Calculated properties

Within transition-state theory on r²SCAN+rVV10, the reaction HBpin → B(pin)* + H* (HBpin = pinacolborane) on clean Ru(0001) (1.01 nm² surface unit cell, gas-phase pressure of 10 Pa) (remark: this method missed its lab check on sticking probabilities; a higher saddle may lie on the way) is found to have a log10(k_rev/s⁻¹) at 250 °C of 11.8 and a log10 of the reaction probability per impingement at T = 250 °C of 0.0. The reaction MoF6 → MoF5* + F* at a full inhibitor layer of aniline (bound by aniline → C6H6N* + ½ H2; 2.0 per nm²), less one molecule per cell, on clean W(110) (1.48 nm² surface unit cell, gas-phase pressure of 10 Pa) was studied in transition-state theory on rev-vdW-DF2//r²SCAN+rVV10 (remark: not checked against measurements; from a constrained structure, not a true saddle; other bonds change too; with estimated vibrations), where its log10(k_rev/s⁻¹) at 400 °C equals 4.7 and its log10 of the reaction probability per impingement at T = 400 °C equals 0.0. The reaction MoF6 → MoF5* + F* at a full inhibitor layer of acetic acid (bound by AcOH → C2H3O2* + ½ H2; 5.6 per nm²) on TiN (100), bare (1.78 nm² surface unit cell, gas-phase pressure of 10 Pa) was studied in transition-state theory on optB88-vdW//r²SCAN+rVV10 (remark: not checked against measurements; each molecule is taken to wait as the bound ion; from a constrained structure, not a true saddle; other bonds change too; the inhibitors move aside, over an unknown barrier; the top may be a constrained point on the way into the layer; with estimated vibrations), where its log10(k_rev/s⁻¹) at 400 °C equals 2.5. Within transition-state theory on r²SCAN+rVV10, the reaction Hf(NMe2)4 → C8H23HfN4* + H* (by C-H scission; Hf(NMe2)4 = tetrakis(dimethylamido)hafnium) at a full inhibitor layer of bis(dimethylamino)dimethylsilane (bound by SiMe2(NMe2)2 → SiC6H17N2* + ½ H2; 2.0 per nm²) on clean Mo(110) (1.54 nm² surface unit cell, gas-phase pressure of 10 Pa) (remark: not checked against measurements; a product has no bond to the surface, and might desorb; an unconfirmed saddle; the inhibitors move aside, over an unknown barrier; with estimated vibrations) is found to have a log10(k_rev/s⁻¹) at 250 °C of 4.9. The reaction aniline → NHPh* + H* (by N-H scission, opening one of the surface's Si-N bonds) on NH2/NH-terminated amorphous Si3N4 (4.3 NH2/nm², 4.3 NH/nm²) (1.16 nm² surface unit cell, gas-phase pressure of 10 Pa) was studied in transition-state theory on HSE06-D3(BJ)//r²SCAN+rVV10 (remark: r2SCAN+rVV10 missed its lab check on sticking probabilities; its edge-sharing tetrahedra may be unusually reactive; one patch of a glass that a learned potential made; the slab has a lower form), where its log10(k_rev/s⁻¹) at 250 °C equals 0.0. The reaction Mo(NtBu)2(NMe2)* + H2 → MoH(NtBu)2* + HNMe2 on AlN(0001), with NH2 on three in four of the top Al atoms and NH3 on the rest, carrying the product of N-H* + Mo(NtBu)2(NMe2)2 → N-Mo(NtBu)2(NMe2)* + HNMe2 (1.00 nm² cell, gas at 10 Pa) was studied in transition-state theory on r²SCAN+rVV10 (remark: not checked against measurements; the polar slab has an unscreened field; the precursor's own reaction is doubtful; the reference surface relaxed to a lower form), where its log10(k_rev/s⁻¹) at 250 °C equals 0.4, its activation energy from the local Arrhenius slope for gaseous product desorption at 250 °C equals 0.35 eV, its log10 of the pre-exponential of the product desorption step in s⁻¹ at 250 °C equals 15.9, its log10(k_des/s⁻¹) of the gaseous product at 250 °C equals 12.6 and its log10 of the reaction probability per impingement at T = 250 °C equals -18.5. Within transition-state theory on HSE06-D3(BJ)//r²SCAN+rVV10, the reaction Ru(chd)(CO)3 → Ru(chd)(CO)2* + CO (Ru(chd)(CO)3 = tricarbonyl(1,3-cyclohexadiene)ruthenium) at a full inhibitor layer of (dimethylamino)trimethylsilane (bound by SiMe3(NMe2) + H* → SiC3H9* + C2H7N; 0.7 per nm²) on methylated amorphous SiO2 (a model of SiOCH), with 2.8 Si-CH3 and 1.4 OH per nm² (1.45 nm² cell, gas at 10 Pa) (remark: not checked against measurements; a product has no bond to the surface, and might desorb; one patch of a glass that a learned potential made; the slab may have a lower form; with estimated vibrations) is found to have a log10(k_rev/s⁻¹) at 250 °C of 12.3, an activation energy from the local Arrhenius slope for gaseous product desorption at 250 °C of 0.20 eV and a log10(k_des/s⁻¹) of the gaseous product at 250 °C of 12.7. The reaction [CH3O3S]* + HfCp(NMe2)3 → NMe2* + [CH3O3S]Hf(C5H5)(NMe2)2* (HfCp(NMe2)3 = (cyclopentadienyl)tris(dimethylamido)hafnium) at a full inhibitor layer of methanesulfonic acid (bound by MeSO3H + OH* → CH3SO3* + H2O; 4.2 per nm²) on amorphous HfO2 with 6.7 OH/nm² (1.19 nm² surface unit cell, gas-phase pressure of 10 Pa) was studied in transition-state theory on r²SCAN+rVV10 (remark: not checked against measurements; from a constrained structure, not a true saddle; in the adsorbed product the ligand only bridges to the surface; one patch of a glass that a learned potential made; other bonds change too; with estimated vibrations), where its log10(k_rev/s⁻¹) at 250 °C equals -1.9.